Computed values

Ir-Ni-Cu-Al compound IrNi5Cu2Al8 [Cmmm], (001) biaxial strain, ε = +1% | r2SCAN | V/N: 12.4 Å3/atom
FeNiB2 [Pmn21], +1.5% uniaxial strain along [100], other dimensions held | CHGNet 0.3.0 (machine-learned potential) | E(ε) − E(0): 1.856 meV/atom | uniaxial normal stress (compression negative): 4.452 GPa
VGe2Sb [R3m] | PBEsol | near-Fermi-level density of states (DOS, window half-width ≈ 0.2 eV): 0.752 states/eV per atom | mean carrier speed at the Fermi energy: 2.527 10⁵ m/s
NaTl-type LiAl, (111) biaxial strain, ε = -1% | PBEsol | near-Fermi-level density of states (DOS, window half-width ≈ 0.2 eV): 0.175 states/eV per atom | mean carrier speed at the Fermi energy: 5.455 10⁵ m/s | E(ε) − E(0): 1.415 meV/atom | average in-plane stress (tensile positive): -1.355 GPa